Calculated properties

With r2SCAN on r2SCAN+rVV10 geometries, we obtain for a surface Ti atom (bonded to 6 N, and to N of the adsorbate; 0.8 Å below the adsorbate-free surface's top heavy atom) beside adsorbed atomic N on (111)-oriented TiN with one NH on every N site of the next growth layer (at a coverage of 1.08/nm²) (remark: an idealized termination; a bond of the surface opens) a Bader charge of Ti (ground state) of 1.92 e and a Bader charge of Ti (with the core hole, counting its charge) of 1.57 e.

With DD-PBE0 on HSE06 geometries, we obtain for interstitial Ir in zinc-blende GaAs in F-43m (charge +2, spin 1/2, about Cs symmetry, nucleus: Ir with 4 As at 2.42 to 2.46 Å and 1 Ga at 2.43 Å, part of the defect and with the most spin) a net spin on the atom (in its Voronoi cell) of 0.419 electrons.

Calculations on an O atom (neighbours Ga at 1.83 Å (which has 4 O), Ga at 1.97 Å (5 O), In at 2.07 Å (4 O); 2.43 Å from the defect) at an O vacancy holding one H (charge +1; as H on metal; the missing O was bonded to 1 In and 2 Ga; nearest metals Ga at 1.7 Å, In at 2.2 Å, Ga at 2.8 Å, Ga at 3.0 Å and Ga at 3.3 Å) in amorphous indium gallium oxide with an atomic In:Ga ratio of 1:5 with LAK on r2SCAN geometries (remark: such values missed their lab check; a learned potential made the glass; includes a lasting rearrangement of the glass) yield a quadrupole coupling C_Q of ¹⁷O of 5.31 MHz and a field-gradient asymmetry η of 0.56.

With B3LYP-D4/C-PCM, we obtain for the aqueous cleavage of the Si-Si bond of Si(OH)F-Si on an edge of a ten-atom silicon cage capped with H, as on a (100) face (a cluster model of silicon), by HF with H$_3$O⁺ (3 extra explicit H2O, [preassociated etchant] = 1 M, associative mechanism) (remark: this method missed its lab check) a Gibbs energy rise at 25 °C (between the two points that set ωB97M-V's barrier) of 111.6 kJ/mol.

With r2SCAN+rVV10, we obtain for the reaction O(surface) + 2 HCl(g) → 2 Cl(surface) + H2O(g) on chlorine-modified α-Al$_2$O$_3$(0001) (2.9 O/nm² of the bare surface replaced, each by 2 Cl) (1.37 nm² slab cell) (remark: not checked against measurements; a rebuilt layer, which a real surface needn't reach) a mean reaction energy (from zero up to this coverage) of -1.69 eV and a mean reaction energy (from 0.7 per nm² up to this coverage) of -1.69 eV.

Calculations on Ba substituting for B in c-boron nitride with r2SCAN (remark: this charge state isn't settled) yield a distance from the Ba atom to its nearest neighbour, N (charge -1) of 2.07 Å and a displacement of the Ba atom from the lattice site (charge -1) of 0.02 Å.

With G0W0@ωB97X-D3(BJ)//ωB97X-D3(BJ), we obtain for gaseous NF2Cl (name: chlorodifluoroamine) a binding energy of occupied level 7 (counted from the highest, with levels of like energy grouped) of 19.0 eV and a binding energy of occupied level 8 (counted from the highest, with levels of like energy grouped) of 19.6 eV.

Calculations on N in an interstitial position in orthorhombic strontium bismuth tantalate in Cmc2$_1$ with r2SCAN with HSE06 band edges (remark: a lower state may be missing) yield a zero phonon line (electron capture at charge +1) of 1.98 eV, a relaxation energy (electron capture at charge +1) of 1.38 eV, a mean phonon energy (electron capture at charge +1) of 63 meV, a lower bound on the Huang Rhys factor (electron capture at charge +1) of 22.0 and a classical barrier to nonradiative capture (electron capture at charge +1) of 0.06 eV.

Calculations on the band of the antisymmetric deformation of CH3 bonded to C (2 modes per cell) at the reacting site after the step EtSH → SEt* + H* (EtSH dissociates at a bond to H) on adsorbate-free W(110) (1.1 nm² per periodic cell) with rev-vdW-DF2 (remark: not checked against measurements; the product may have lower forms) yield an infrared intensity (per cell, field normal to the surface) of 3.4 km/mol.

Calculations on gaseous OiPr (name: isopropoxyl radical) with G0W0@ωB97X-D3(BJ)//ωB97X-D3(BJ) (remark: not checked against measurements) yield a binding energy of occupied level 13 (counted from the highest, with levels of like energy grouped) of 19.4 eV, a binding energy of occupied level 14 (counted from the highest, with levels of like energy grouped) of 19.7 eV, a binding energy of occupied level 15 (counted from the highest, with levels of like energy grouped) of 23.0 eV, a binding energy of occupied level 16 (counted from the highest, with levels of like energy grouped) of 24.7 eV, a binding energy of occupied level 17 (counted from the highest, with levels of like energy grouped) of 30.4 eV and a binding energy of occupied level 18 (counted from the highest, with levels of like energy grouped) of 31.9 eV.

With r2SCAN, we obtain for Nb-doped Cu Σ5 (210)[001] symmetric tilt grain boundary (fcc) (one segregated atom for every 0.86 nm² of boundary) (remark: this method missed its lab check) a segregation energy from a substitutional site in bulk Cu (negative if bound) (most stable site) of -0.67 eV.

Calculations on ZrCl$_4$ on NH$_2$-functionalized α-cristobalite SiO$_2$(101) (4.9 NH$_2$ per nm²) (molecular adsorption, coverage 0.61 nm⁻²) with r2SCAN+rVV10 (remark: not checked against measurements; the surface is metastable, as it has a lower form) yield an adsorption energy (negative if bound) of -1.70 eV.

Calculations on a complex of C substituting for O and H in an interstitial position in ordered Hf$_{0.5}$Zr$_{0.5}$O$_2$ in Pc (at an O site coordinated by 2 Hf and 2 Zr (mean distance 2.19 Å), magnetic moment 1 μB in charge state -2 and 0 μB in charge state -3, metastable configuration in charge state -2) with HISS (remark: one charge is never the lowest (negative U); such barriers missed their lab check, and real ones can be far lower) yield a classical capture barrier from the configuration-coordinate curves (electron capture at charge -2) of 0.77 eV and a Marcus capture barrier (electron capture at charge -2) of 0.77 eV.

With rev-vdW-DF2//r2SCAN+rVV10, we obtain for the reaction Ca(Me2amd)* + F* → Ca vacancy + CaF(Me2amd)(g) (Me2amd = N,N'-dimethylacetamidinate) at a top Ca atom (originally bonded to 7 F) on CaF$_2$(111) surface (1.52 nm² slab cell) (remark: not checked against measurements) a desorption energy of the etch product of 4.85 eV.

With HSE06 on r2SCAN geometries, we obtain for an O atom (bonded to 2 In and 1 Ga; 3.53 Å from the defect) at two interstitial H from a split H2 (charge 0; as one H on metal and a hydroxyl; the metals nearest to either H are In at 1.9 Å, Zn at 2.4 Å, Zn at 2.4 Å, Zn at 2.5 Å and Zn at 2.5 Å) in amorphous In-Ga-Zn-O (In:Ga:Zn = 2:1:2) (remark: such values missed their lab check; a learned potential made the glass) a quadrupole coupling C_Q of ¹⁷O of 6.10 MHz.

Calculations on the band of the Hf-Cl stretch of Cl bonded to Hf (one mode per cell) at the reacting site after the step O-H* + O-HfCl3* → (O)2HfCl2* + HCl (earlier: HfCl4 binds at O-H and loses Cl as HCl; one surface proton had also moved) on hydroxylated m-HfO$_2$(001) with 7.6 bridging OH/nm² (1.1 nm² per periodic cell) with rev-vdW-DF2 (remark: such values missed their lab check in r2SCAN+rVV10; the product may have lower forms; less sure, as it couples to atoms that were held) yield a harmonic wavenumber of 361 cm-1.

With r2SCAN, we obtain for an O atom (bonded to 1 In and 3 Zn; 2.88 Å from the defect) at an O vacancy (charge +2; the missing O was bonded to 2 In and 2 Zn; nearest metals Zn at 2.1 Å, In at 2.2 Å, In at 2.6 Å, Zn at 2.8 Å and Zn at 3.1 Å) in amorphous In-Ga-Zn-O (In:Ga:Zn = 5:1:6) (remark: not checked against measurements; a learned potential made the glass; without the cell's charged background, about 0.2 eV higher per unit of positive charge; with the core hole its sign may differ) an initial-state O 1s binding-energy shift (relative to its element's mean in the defect-free film) of 0.52 eV and an initial-state O 1s binding-energy shift (relative to the same atom without the defect) of 0.60 eV.

Calculations on an O atom (bonded to 2 In, 1 Ga and 1 Zn; 3.96 Å from the defect) at interstitial H (charge +1; as a hydroxyl; nearest metals Zn at 2.5 Å, In at 2.6 Å, Zn at 2.7 Å, Ga at 2.9 Å and Zn at 2.9 Å) in amorphous In-Ga-Zn oxide (In:Ga:Zn = 2:1:1) with r2SCAN (remark: such values missed their lab check; a learned potential made the glass; includes a lasting rearrangement of the glass) yield a quadrupole coupling C_Q of ¹⁷O of -3.42 MHz and a field-gradient asymmetry η of 0.57.

With r2SCAN, we obtain for an In atom (with a share of the trapped electrons; neighbours O at 2.05, 2.13, 2.18 and 2.19 Å; nearest metal Zn at 2.84 Å; 6.68 Å from the defect) at interstitial H (charge -1; as a hydroxyl; nearest metals Zn at 2.5 Å, Zn at 2.5 Å, Zn at 2.5 Å, Zn at 2.8 Å and Ga at 3.2 Å) in amorphous In-Ga-Zn-O (In:Ga:Zn = 1:1:4) (remark: not checked against measurements; a learned potential made the glass; it may ionize in a larger cell; metals trap two of the electrons, and in HSE06 such forms are almost never as stable as charge +1; without the cell's charged background, about 0.2 eV higher per unit of positive charge; with the core hole its sign may differ) an initial-state In 1s binding-energy shift (relative to its element's mean in the defect-free film) of 0.05 eV and an initial-state In 1s binding-energy shift (relative to the same atom without the defect) of -0.02 eV.

With HSE06 on r2SCAN geometries, we obtain for an O atom (bonded to 2 In and 2 Zn; 2.95 Å from the defect) at an O vacancy holding two H (charge +2; as one H on metal and a hydroxyl; the missing O was bonded to 4 In; nearest metals In at 1.9 Å, In at 2.4 Å, In at 2.5 Å, In at 2.9 Å and Zn at 3.5 Å) in amorphous In-Zn oxide (In:Zn = 2:1) (remark: such values missed their lab check; a learned potential made the glass; the sign means little, as η is near 1) a quadrupole coupling C_Q of ¹⁷O of 1.47 MHz.

Calculations on an O atom (bonded to 3 Ga; to 1 In and 2 Ga without the defect; 2.32 Å from the defect) at an O vacancy holding two H (charge 0; as two H on metals; the missing O was bonded to 1 In, 1 Ga and 2 Zn; nearest metals Zn at 1.9 Å, Zn at 2.0 Å, In at 2.2 Å, Ga at 2.3 Å and Ga at 3.6 Å) in amorphous In-Ga-Zn-O (In:Ga:Zn = 1:4:1) with r2SCAN (remark: not checked against measurements; a learned potential made the glass; includes a lasting rearrangement of the glass; with the core hole its sign may differ) yield an initial-state O 1s binding-energy shift (relative to its element's mean in the defect-free film) of 0.47 eV and an initial-state O 1s binding-energy shift (relative to the same atom without the defect) of -0.11 eV.

Calculations on the wet-etch step cleaving the Si-H bond of SiH$_2$(GeH$_3$)-H (SiGe cluster model) with HF and H$_3$O⁺ in water (3 additional explicit water molecules, 1 M preassociated etchant, direct pathway without adduct formation) with B3LYP-D4/C-PCM (remark: this method missed its lab check) yield a Gibbs energy rise at 25 °C (between the two points that set ωB97M-V's barrier) of 111.1 kJ/mol.

With r2SCAN, we obtain for a complex of C on the Si site and H in an interstitial position in 3C-silicon carbide (3C polytype, charge +1, C3v symmetry, local vibrational mode: the 4th highest of 4, mostly of atoms other than the defect's H and C, in a phonon gap) (remark: its lab check passed, but had no case like this) an isotope shift of the harmonic wavenumber (¹³C in place of ¹²C at the defect's C) of -1.1 cm-1.

Calculations on a complex of Ga substituting for In and Mo substituting for In in bixbyite indium oxide in Ia$\bar{3}$ (charge +2, spin 1/2, on the In site with 6 O at a mean 2.19 Å and the In site with 6 O at a mean 2.19 Å, about C1 symmetry, nucleus: Mo with 6 O at 1.82 to 2.21 Å, part of the defect and with the most spin) with DD-PBE0 on HSE06 geometries (remark: not checked against measurements) yield a quadrupole coupling eQVzz/h of ⁹⁵Mo of -2.74 MHz.